Calculated properties

layered perovskite La2Li2O10Ti3 / r2SCAN+rVV10 / V/N 11.4 Å³ per atom
rhombohedral Li2O6S2 in R-3 / DFT (r2SCAN) / V/N 15.3 Å³ per atom